Calculated properties

crystal  system  method  remark  result
monoclinic HfO2  Fe_{i}, spin state with total moment 3 μB for defect charge +1 and 2 μB for defect charge 0  DD-r2SCAN + one-dimensional multiphonon theory with HSE06 coupling  the carrier changes its orbital on the way; one vibration describes it poorly; from an extrapolated curve; near or past the s-wave limit, so it only shows fast capture; such values missed their lab check badly, and real capture can be far faster  electron capture cross-section σ_n at 300 K via direct multiphonon emission, defect charge q = +1 before capture 1.9e-13 cm²
SiH3(NMe2) adsorbed on α-cristobalite SiO2(101) with 4.9 OCH3 per nm²  coverage 0.61 per nm², reacted: split into SiH3 (on O) and C3H9N (with CH3 from the surface, unbound), 1 Si-N bond opened  rev-vdW-DF2//r2SCAN+rVV10  not checked against measurements; other products may be lower  E_ads for reactive adsorption from the gas phase (negative if exothermic) -1.53 eV
SiOC(CF3)(CHC(CF3)(O))/Rh(100)  -  RPBE//rev-vdW-DF2  the same calculation in rev-vdW-DF2 missed its lab check  formation energy w.r.t. H2O(g), CH4(g), SiH4(g), HF(g) and H2(g) 9.54 eV